Computed values

A Co atom (in C2CoNO3; bonded to N and 2 C, and to Si and Co of the surface) of reacted Co(CO)3(NO) (split into C2CoNO3 (on Co and Si) and CO (on Co)) on Si-terminated bare CoSi2(111) surface (outermost trilayer Si-Co-Si) (at a coverage of 0.91/nm²) was studied in r2SCAN on r2SCAN+rVV10 geometries (remark: other products may be lower), where its ground-state partial charge on Co from Bader analysis equals 0.50 e, its Bader charge on Co in the core-hole state, including the charge of the hole equals 0.39 e and its change in adsorbate Bader electron population from the ground state to the core-hole state (overestimates electron transfer) equals 0.83.